Calculated properties

At the DFT-r2SCAN level, RhLi2Na2O4 (C2/m) shows a Rh local moment of 0.54 Bohr magnetons. According to r2SCAN+U, MoU3Rb2O12 (C2/m) has a Mo local moment of 1.03 Bohr magnetons.